[DFT-HSE06] TaRu2Pt in P4/mmm: near-Fermi-level density of states (DOS, window half-width ≈ 0.4 eV) = 0.505 states/eV per atom
[MS-B86bl] orthorhombic Al3AsGa2P4 in Imm2, V_Al^{×} defect (site 1 of 3), 30-atom cell, from the pure elements (remark: doubtful: it includes the strain energy of another functional's geometry): defect formation energy = 4.78 eV
[DFT-r2SCAN] SrSiO3 in Pna21, (010) surface, 5.6 Å film: electron affinity χ = 1.08 eV
[DFT-r2SCAN] orthorhombic As6Ba3Ir3Ni2Ru in F222: E_f = -0.75 eV atom⁻¹
[r2SCAN+SOC] chalcopyrite copper aluminum disulfide, Se_Cu defect, 1 in 8 (remark: doubtful: it includes the strain energy of another functional's geometry): ΔE_sub = 3.01 eV
[MS-PBEl] orthorhombic Hf2N2TiZr in Amm2, (010) surface, 7.5 Å film: near-Fermi-level density of states (DOS, window half-width ≈ 0.2 eV) = 0.766 states/eV per atom
[HSE03] orthorhombic Cd2MgSSe2 in Cmc21, (100) surface, 18.9 Å film: calculated bandgap energy = 2.52 eV
[DFT-PBEsol] tetragonal Nb6WZn in I4/mmm, Cu_Zn defect, 1 in 4: near-Fermi-level density of states (DOS, window half-width ≈ 0.4 eV) = 0.982 states/eV per atom